diamond cubic Si (space group Fd3̄m, No. 227), hydrogen-tin pair (Hᵢ–Sn_Si), charge 0, spin 1/2, about C3v symmetry, nucleus: Si with 4 Si at 2.34 to 2.36 Å and 1 H at 2.69 Å, 3.84 Å from the atom with the most spin, mean of 3 alike by HSE06 (remark: this charge is never the stable one; sensitive to the k-mesh) => net unpaired spin inside the atomic Voronoi polyhedron 0.038 electrons, s contribution to the site's PAW-sphere spin magnetisation 0.004 electrons, integrated p spin density inside the atomic PAW sphere 0.015 electrons, d-orbital spin population in the atom's PAW sphere 0.001 electrons
4H-SiC, vacancy-fluorine pair (v_Si–F_C), 4H polytype, charge -2, spin 1/2, on the hexagonal site of Si and the quasi-cubic site of C, about C1 symmetry, nucleus: Si with 4 C at 1.84 to 1.89 Å, 1.84 Å from the atom with the most spin by DD-PBE0 on HSE06 geometries => net unpaired spin inside the atomic Voronoi polyhedron 0.010 electrons
alpha-quartz SiO2 (space group P3221), interstitial O next to interstitial O, charge -1, spin 1/2, about C1 symmetry, nucleus: Si with 5 O at 1.63 to 2.03 Å, 2.03 Å from the atom with the most spin by DD-PBE0 on HSE06 geometries => net unpaired spin inside the atomic Voronoi polyhedron -0.002 electrons
monoclinic HfO₂ (space group P2₁/c, No. 14), chromium at the hafnium position, charge -2, spin 2, about C1 symmetry, nucleus: Cr with 4 O at 1.98 to 2.13 Å, part of the defect and with the most spin by HSE06 => net unpaired spin inside the atomic Voronoi polyhedron 3.712 electrons, s contribution to the site's PAW-sphere spin magnetisation 0.053 electrons, integrated p spin density inside the atomic PAW sphere 0.027 electrons, d-orbital spin population in the atom's PAW sphere 3.578 electrons
beta-Si3N4 (space group P63/m), Sb on N's site, charge -3, spin 1/2, on the N site with 3 Si at a mean 1.74 Å, about C1 symmetry, nucleus: Si with 3 N at 1.82 to 1.84 Å and 1 Si at 2.40 Å, 3.04 Å from the atom with the most spin by PBEsol on HSE06 geometries (remark: this charge is never the stable one) => net unpaired spin inside the atomic Voronoi polyhedron 0.094 electrons